formula	space group	theory	formation energy [eV/atom]
Nb2WAu2	I4/mmm	MACE-MPA-0 (machine-learned potential)	-0.1